Simulation summary

Crystal, Functional, Remark, Segregation energy from its most stable site in bulk Ag (negative if bound) [eV]
O diffusion along the Σ5 (210)[001] symmetric tilt grain boundary in fcc Ag, RPBE, the same calculation in r2SCAN missed its lab check, -0.47